First-principles data

Task: estimate the RPBE result for the (001) surface of Pt10Au3Zn3 (P4/mmm).
Answer: adsorption energy of H by RPBE 0.07 eV, adsorption energy of S by RPBE -0.21 eV and adsorption energy of H less that of S by RPBE 0.28 eV

Q: What does RPBE give for the (010) surface of Cu2NiGe (No. 59) (remark: relaxed again to a volume 9% larger than its try's)?
A: The adsorption energy of H by RPBE is -0.37 eV.

Q: What does RPBE give for the (20-1) surface of V5Te4 (No. 12) (slab: large)?
A: The adsorption energy of H by RPBE is 0.51 eV.

Task: estimate the RPBE result for the (11-1) surface of Cs3InO3 (No. 12) (remark: relaxed again to a volume 13% larger than its try's).
Answer: adsorption energy of H by RPBE -0.01 eV

Task: estimate the RPBE result for the (001) surface of MoGeSi (P4/nmm) (slab: large).
Answer: adsorption energy of H by RPBE 0.15 eV, adsorption energy of Cl by RPBE -0.53 eV and adsorption energy of H less that of Cl by RPBE 0.68 eV

Task: estimate the RPBE result for ScHf6TaGe16 (No. 1).
Answer: adsorption energy of H by RPBE -0.12 eV

Q: What does RPBE give for Co7Si18 (C2/m)?
A: The adsorption energy of H by RPBE is -0.30 eV.

Q: What does RPBE give for the (001) surface of ZrRh2SnSb2 (No. 111)?
A: The adsorption energy of H by RPBE is -0.06 eV.

Task: estimate the RPBE result for the (110) surface of VCoRuGa (No. 216).
Answer: adsorption energy of H by RPBE -0.59 eV

Q: What does RPBE give for the (11-20) surface of Fe3Ni2Al5 (No. 166) (slab: large)?
A: The adsorption energy of H by RPBE is -0.60 eV, the adsorption energy of N by RPBE is -1.21 eV and the adsorption energy of H less that of N by RPBE is 0.61 eV.

Q: What does RPBE give for the (001) surface of Pt2GeAsSe2 (P21)?
A: The adsorption energy of H by RPBE is -0.10 eV, the adsorption energy of S by RPBE is 0.74 eV and the adsorption energy of H less that of S by RPBE is -0.85 eV.

Task: estimate the RPBE result for the (110) surface of Heusler Co2FeGe.
Answer: adsorption energy of H by RPBE -0.56 eV, adsorption energy of OH by RPBE -0.14 eV and adsorption energy of H less that of OH by RPBE -0.42 eV

Q: What does RPBE give for the (001) surface of Sc3Mn18Sn19 (No. 8)?
A: The adsorption energy of H by RPBE is 0.54 eV, the adsorption energy of Cl by RPBE is -0.17 eV and the adsorption energy of H less that of Cl by RPBE is 0.72 eV.

Task: estimate the RPBE result for the (10-11) surface of Pd3S2 (No. 155).
Answer: adsorption energy of H by RPBE 0.20 eV

Q: What does RPBE give for the (100) surface of rock-salt HfC (Fm-3m) (slab: large)?
A: The adsorption energy of H by RPBE is -0.39 eV.

Task: estimate the RPBE result for the (001) surface of TiTa6MoP8 (No. 35).
Answer: adsorption energy of H by RPBE -0.63 eV

Task: estimate the RPBE result for the (10-10) surface of CoAs (P63/mmc) (slab: large).
Answer: adsorption energy of H by RPBE -0.10 eV

Task: estimate the RPBE result for the (10-10) surface of ε-NiIn.
Answer: adsorption energy of H by RPBE -0.24 eV

Task: estimate the RPBE result for the (011) surface of CoRhGe2 (No. 11).
Answer: adsorption energy of H by RPBE -0.26 eV, adsorption energy of S by RPBE -0.75 eV and adsorption energy of H less that of S by RPBE 0.49 eV

Q: What does RPBE give for the (101) surface of MgTi3Zn2Ga10 (No. 123)?
A: The adsorption energy of H by RPBE is -0.02 eV.

Task: estimate the RPBE result for the (001) surface of V4Ni12Cu3Zn (No. 11) (slab: large).
Answer: adsorption energy of H by RPBE -0.29 eV, adsorption energy of S by RPBE -0.90 eV and adsorption energy of H less that of S by RPBE 0.61 eV

Q: What does RPBE give for CsPt4Ge4 (No. 87) (remark: −0.11 eV on another face)?
A: The adsorption energy of H by RPBE is -0.49 eV.

Q: What does RPBE give for the (10-1) surface of Rh2SnAs (No. 4) (remark: relaxed again to a c axis 8% longer than its try's)?
A: The adsorption energy of H by RPBE is 0.01 eV.

Task: estimate the RPBE result for the (0001) surface of Ta3TcS6 (No. 182) (slab: large).
Answer: adsorption energy of H by RPBE -0.50 eV, adsorption energy of OH by RPBE -1.45 eV and adsorption energy of H less that of OH by RPBE 0.95 eV